Simulation summary

## an extra Fe atom in fluorosilicate glass (SiOF) with 7% F, charge +1, mean over cells
DD-PBE0 on r2SCAN geometries results
remark: not checked against measurements; the glass is a bond-switching model
effective migration barrier over 10 Å, measured from the lowest site: 0.50 eV

## extra Rh atom in PSG with P:Si = 1:8, charge state 0, averaged over cells
r2SCAN+rVV10 on r2SCAN geometries results
remark: not checked against measurements; the glass is a bond-switching model
effective migration barrier over 10 Å, measured from the lowest site: 1.57 eV

## Y_i in Si-rich a-SiN:H with 13 at.% H, charge state +1, averaged over cells
DD-PBE0 on r2SCAN geometries results
remark: not checked against measurements; the glass is a bond-switching model
effective migration barrier over 10 Å, measured from the lowest site: 3.49 eV

## La interstitial in a-In2O3, charge state +3, averaged over cells
DD-PBE0 on r2SCAN geometries results
remark: not checked against measurements; a learned potential made the glass; a lower path may be missing
effective migration barrier over 10 Å, measured from the lowest site: 3.93 eV

## an extra Mg atom in amorphous Y2O3, charge +2, mean over cells
PBEsol on r2SCAN geometries results
remark: not checked against measurements; a learned potential made the glass
effective migration barrier over 10 Å, measured from the lowest site: 3.19 eV

## Zn interstitial in a-Si2N2O, charge state 0, averaged over cells
r2SCAN+rVV10 on r2SCAN geometries results
remark: not checked against measurements; a learned potential made the glass; the guest binds to a flaw of the glass in some cells; the glass settles at the lowest site, which raises the barrier
effective migration barrier over 10 Å, measured from the lowest site: 2.95 eV

## an extra W atom in amorphous Si4O5N2, charge 0, mean over cells
PBEsol on r2SCAN geometries results
remark: not checked against measurements; a learned potential made the glass; an electronic state is unsure
effective migration barrier over 10 Å, measured from the lowest site: 4.14 eV

## an extra Ta atom in fluorosilicate glass (SiOF) with 7% F, charge +1, mean over cells
HSE06 on r2SCAN geometries results
remark: not checked against measurements; the glass is a bond-switching model; a saddle is unconfirmed; a lower path may be missing; an electronic state is unsure
effective migration barrier over 10 Å, measured from the lowest site: 3.69 eV

## Ta interstitial in a-Si2N2O, charge state 0, averaged over cells
DD-PBE0 on r2SCAN geometries results
remark: not checked against measurements; a learned potential made the glass; a lower path may be missing; a saddle is unconfirmed; the guest binds to a flaw of the glass in some cells
effective migration barrier over 10 Å, measured from the lowest site: 5.53 eV

## Co interstitial in a-SnO2, charge state +3, averaged over cells
DD-PBE0 on r2SCAN geometries results
remark: not checked against measurements; a learned potential made the glass; a lower path may be missing
effective migration barrier over 10 Å, measured from the lowest site: 2.88 eV

## an extra La atom in amorphous Zn2SiO4, charge +3, mean over cells
PBEsol on r2SCAN geometries results
remark: not checked against measurements; a learned potential made the glass; a lower path may be missing
effective migration barrier over 10 Å, measured from the lowest site: 3.39 eV

## extra strontium atom in porous organosilicate glass (SiCOH) with a 2:3 methyl-to-Si ratio, charge state +2, averaged over cells
PBEsol on r2SCAN geometries results
remark: not checked against measurements; the glass is a bond-switching model
effective migration barrier over 10 Å, measured from the lowest site: 1.40 eV

## Co interstitial in a-MgAl2O4, charge state 0, averaged over cells
DD-PBE0 on r2SCAN geometries results
remark: not checked against measurements; a learned potential made the glass; charge or spin leaves the guest in some cells; an electronic state is unsure
effective migration barrier over 10 Å, measured from the lowest site: 2.15 eV

## an extra Ti atom in amorphous Al2O3, charge +3, mean over cells
HSE06 on r2SCAN geometries results
remark: not checked against measurements; a learned potential made the glass; a lower path may be missing
effective migration barrier over 10 Å, measured from the lowest site: 4.15 eV

## Ag interstitial in a-HfO2, charge state 0, averaged over cells
r2SCAN+rVV10 on r2SCAN geometries results
remark: not checked against measurements; a learned potential made the glass; a lower path may be missing; charge or spin leaves the guest in some cells; may be too low, as a lower state was found
effective migration barrier over 10 Å, measured from the lowest site: 2.79 eV

## an extra Ni atom in amorphous HfAl2O5, charge +2, mean over cells
DD-PBE0 on r2SCAN geometries results
remark: not checked against measurements; a learned potential made the glass; a lower path may be missing
effective migration barrier over 10 Å, measured from the lowest site: 2.40 eV